- gas-phase abstraction Pt(MeCp)(CH3)3 + CH3 → Pt(MeCp)(CH2)(CH3)2 + CH4: ωB97M-V//ωB97X-D3(BJ) (remark: this method missed its lab check on transition metals' reaction enthalpies) 298 K reaction enthalpy -21.4 kJ/mol, Gibbs free energy change for the reaction at 100 °C and 1 bar -20.0 kJ/mol, Gibbs free energy change for the reaction at 200 °C and 1 bar -19.8 kJ/mol, Gibbs free energy change for the reaction at 300 °C and 1 bar -19.5 kJ/mol, Gibbs free energy change for the reaction at 400 °C and 1 bar -19.3 kJ/mol
- gas-phase reaction TeH(OH) → Te + H2O: ωB97M-V//PBE0-D3(BJ) (remark: not checked against measurements; spin-orbit coupling is treated only roughly) ΔH_298K for the reaction 28.5 kJ/mol, reaction free energy at 298 K and 1 bar -1 kJ/mol, reaction free energy at 500 K and 1 bar -21 kJ/mol, reaction free energy at 700 K and 1 bar -41 kJ/mol
- gas-phase reaction Si(nPr)(OMe)3 + NH3 → Si(NH2)(OMe)3 + C3H8: ωB97M-V//PBE0-D3(BJ) ΔH_298K for the reaction -65.6 kJ/mol, reaction free energy at 298 K and 1 bar -71 kJ/mol, reaction free energy at 500 K and 1 bar -77 kJ/mol, reaction free energy at 700 K and 1 bar -84 kJ/mol
- gas-phase reaction Y(NHMe)3 → YH(NHMe)2 + HN=CH2: ωB97M(2)//PBE0-D3(BJ) (remark: not checked against measurements) ΔH_298K for the reaction 202.7 kJ/mol
- gas-phase reaction SnBr4 + NH3 → SnBr3(NH2) + HBr: CCSD(T)//PBE0-D3(BJ) (remark: not checked against measurements) ΔH_298K for the reaction 82.5 kJ/mol
- gas-phase reaction CH2CHCHCCCH2 → CH2CCCHCCH + H2: r2SCAN+rVV10//PBE0-D3(BJ) (remark: not checked against measurements) ΔH_298K of reaction 198.4 kJ/mol
- gas-phase reaction Ca(NEt2)2 → CaH(NEt2) + EtN=CHMe: ωB97M(2)//PBE0-D3(BJ) (remark: not checked against measurements) ΔH_298K for the reaction 157.4 kJ/mol
- gas-phase reaction Al(C2H5)F2 → Al(CH2)F2 + CH3: ωB97M(2)//PBE0-D3(BJ) (remark: not checked against measurements) ΔH_298K of reaction 353.7 kJ/mol
- gas-phase oxidative addition Mo(CH2CHCH2)Cp(CO) + Si2H6 → Mo(CH2CHCH2)(SiH3)2Cp(CO): PBE0-D3(BJ)//ωB97X-D3(BJ) (remark: the same calculation in ωB97M-V missed its lab check on transition metals' reaction enthalpies) 298 K reaction enthalpy -165.7 kJ/mol
- the gas-phase reaction MoOCl4 + HOSiH2OSiH2OH → Mo(OSiH2OSiH2OH)(OH)Cl4, second reactant: a molecular model of a pair of neighbouring silanols; surface modeled: silica: r2SCAN-D4//ωB97X-D3(BJ) (remark: not checked against measurements) 298 K reaction enthalpy -9.0 kJ/mol
- the gas-phase reaction SiH3(NiPr2) → SiH3(NHiPr) + propene: CCSD(T)//PBE0-D3(BJ) (remark: not checked against measurements) ΔH_298K for the reaction 60.8 kJ/mol
- gas-phase reaction Al(iPr-amd)(C2H5)2 → AlH(iPr-amd)(C2H5) + C2H4, iPr-amd: N,N'-diisopropylacetamidinate: CCSD(T)//PBE0-D3(BJ) (remark: the same calculation in ωB97M-V missed its lab check) ΔH_298K of reaction 117.7 kJ/mol
- vapor-phase conversion of RuF5 and SiH2Cl2 into RuHF4 and SiHCl2F by exchange of ligands: r2SCAN-D4//ωB97X-D3(BJ) (remark: not checked against measurements) 298 K reaction enthalpy -207.4 kJ/mol
- vapor-phase conversion of BCl3 and SiH2Cl2 into BHCl2 and SiHCl3 by exchange of ligands: PW6B95-D3(BJ)//ωB97X-D3(BJ) (remark: not checked against measurements) 298 K reaction enthalpy -20.4 kJ/mol
- gas-phase reaction Hf(NMe2)4 + HF → HfF(NMe2)3 + HNMe2: CCSD(T)//PBE0-D3(BJ) (remark: not checked against measurements) ΔH_298K for the reaction -114.2 kJ/mol
- the gas-phase protolysis PtCl2(CO)2 + HI → PtClI(CO)2 + HCl: PW6B95-D3(BJ)//ωB97X-D3(BJ) (remark: the same calculation in ωB97M-V missed its lab check on transition metals' reaction enthalpies) 298 K reaction enthalpy -39.6 kJ/mol
- gas-phase reaction AlH2(MeCp) → AlH2 + MeCp: r2SCAN-D4//PBE0-D3(BJ) (remark: not checked against measurements) ΔH_298K of reaction 317.5 kJ/mol
- gas-phase reaction P(NEt2)3 → PH(NEt2)2 + EtN=CHMe: ωB97M(2)//PBE0-D3(BJ) (remark: not checked against measurements) ΔH_298K for the reaction 91.1 kJ/mol
- Rh(CH2CHCH2)3 + HCl → Rh(CH2CHCH2)2Cl + CH3CHCH2 (gas-phase protonolysis): PW6B95-D3(BJ)//ωB97X-D3(BJ) (remark: the same calculation in ωB97M-V missed its lab check on transition metals' reaction enthalpies) 298 K reaction enthalpy -47.2 kJ/mol
- the gas-phase reaction Ti(OtBu)4 + HF → TiF(OtBu)3 + tBuOH: PBE0-D3(BJ) (remark: not checked against measurements) ΔH_298K for the reaction -39.3 kJ/mol, reaction entropy at a temperature of 298 K and a pressure of 1 bar 30 J/(mol K)
- gas-phase reaction cyclo[C(CHCH2)CHCHCHCHCH] → cyclo[C(CCH2)CHCHCHCHCH] + H: CCSD(T)//PBE0-D3(BJ) ΔH_298K of reaction 431.9 kJ/mol
- gas-phase reaction Si(NMe2)4 + H2O → Si(NMe2)3(OH) + HNMe2: CCSD(T)//PBE0-D3(BJ) (remark: not checked against measurements) ΔH_298K for the reaction -40.0 kJ/mol
- the gas-phase oxidative addition Rh(acac) + SiH2Cl2 → RhH(SiHCl2)(acac), acac: acetylacetonate: PBE0-D3(BJ)//ωB97X-D3(BJ) (remark: the same calculation in ωB97M-V missed its lab check on transition metals' reaction enthalpies; a ground state's spin is unsure; the bond is only partly broken in the product) 298 K reaction enthalpy -214.9 kJ/mol
- the gas-phase reaction BH2OCH(CH2N(CH3)2)(CH3) → BH2OCH(CH2NCH3)(CH3) + CH3: optB88-vdW//PBE0-D3(BJ) (remark: not checked against measurements) ΔH_298K of reaction 259.4 kJ/mol